First-principles data

monoclinic strontium tungsten oxide (SrW2O7) [P21/c] was studied in r2SCAN meta-GGA, where its formation energy per atom equals -2.60 eV atom⁻¹.
hexagonal zinc molybdenum nitride (ZnMoN2) [P63/mmc] (temperature: 300) was studied in Boltzmann equation in PET-MAD, on a structure that the potential relaxed and DFT didn't, where its wave-like tunneling fraction of κL at 300 K from the Boltzmann transport equation with a machine learning potential equals 0.88 %, its fractional four-phonon scattering rate Γ4/Γ_tot of heat-carrying phonons at 300 K from the Boltzmann transport equation (BTE) using an ML interatomic potential equals 15.7 %, its phonon mean free path at 50% cumulative lattice thermal conductivity at 300 K (BTE, machine-learning potential) equals 21.3 nm, its lattice thermal conductivity κa at 300 K (Boltzmann transport, ML potential) equals 27.34 W/(m K), its MLIP-based phonon thermal conductivity in the b direction at 300 K from Boltzmann transport theory equals 27.34 W/(m K) and its κL along c at 300 K (MLIP-BTE) equals 8.59 W/(m K).